Crystal, Space group, System, Theory, Remark, Result
GaN, -, "Pd at the Ga position, charge 0, spin 3/2, about C3v symmetry, nucleus: Ga with 4 N at 1.93 to 1.95 Å, 3.2 Å from the atom with the most spin, mean of 3 alike", r²SCAN on HSE06 geometries, "the sign means little, as η is near 1", ⁶⁹Ga quadrupole coupling constant 4.55 MHz
β-Ga2O3, C2/m, "S at the O position neighboring Li at the Ga position, charge +1, spin 1/2, on the Ga site with 4 O at a mean 1.84 Å and the O site with 3 Ga at a mean 1.91 Å, about C1 symmetry, nucleus: Ga with 4 O at 1.81 to 1.94 Å, 2.94 Å from the atom with the most spin", PBEsol on HSE06 geometries, this charge is never the stable one, ⁶⁹Ga quadrupole coupling constant 44.7 MHz; integrated spin magnetization in the atom's Voronoi volume 0.004 electrons
MgO, -, "Sc at the Mg position neighboring Ga at the Mg position, charge -1, spin 1/2, about C2v symmetry, nucleus: Ga with 6 O at 2.19 to 2.44 Å, part of the defect, 2.71 Å from the atom with the most spin", DD-PBE0 on HSE06 geometries, -, ⁶⁹Ga quadrupole coupling constant -13.8 MHz; integrated spin magnetization in the atom's Voronoi volume 0.031 electrons